DFT results

La in place of Hf paired with a vacancy of O at the 180° domain wall on (010) in polar orthorhombic (Pca21) Hf0.5Zr0.5O2, with the tetragonal pattern kept and the polar layers in register, cations ordered in planes that alternate along c, charge +1, defect at (0, 0, 0) and (-0.25, -0.25, -0.25) of the non-polar parent's cell, 3-fold O site, one defect per 53 Å² of wall by HSE06 on r2SCAN+rVV10 geometries (remark: not checked against measurements; the defect's form is only metastable; uncorrected for its images' field, which can attract the wall; the defect changes its form as the wall passes) -> magnitude of the defect energy difference between the two domains 0.276 eV
protonic defect bonded to O at the (100) 180° domain wall of ferroelectric orthorhombic ZrO2 (space group Pca2₁), with the tetragonal pattern kept and the polar layers in register, charge +1, defect at (0.25, 0.75, 0.25) of the non-polar parent's cell, 3-fold O site, one defect per 51 Å² of wall by r2SCAN on r2SCAN+rVV10 geometries (remark: not checked against measurements; uncorrected for its images' field, which can attract the wall) -> magnitude of the defect energy difference between the two domains 0.008 eV
Sr dopant on the Zr site at the 180° (010) domain wall in orthorhombic Pca2_1 ZrO2, with the tetragonal pattern kept and the polar layers in register, charge -2, defect at (0, 0, 0) of the non-polar parent's cell, one defect per 54 Å² of wall by r2SCAN on r2SCAN+rVV10 geometries (remark: not checked against measurements; the periodic cell distorts the wall's potential step; uncorrected for its images' field, which can attract the wall) -> magnitude of the defect energy difference between the two domains 0.001 eV
Y on the Hf sublattice paired with a missing O atom at the 180° ferroelectric domain wall on (010) in polar orthorhombic (Pca2₁) HfO2, with the tetragonal pattern reversed and the polar layers in register, which is locally Pbca, charge +1, defect at (0, 0, 0) and (-0.25, -0.25, 0.25) of the non-polar parent's cell, 3-fold O site, one defect per 53 Å² of wall by r2SCAN+rVV10 (remark: not checked against measurements; uncorrected for its images' field, which can attract the wall; the defect changes its form as the wall passes) -> magnitude of the defect energy difference between the two domains 0.000 eV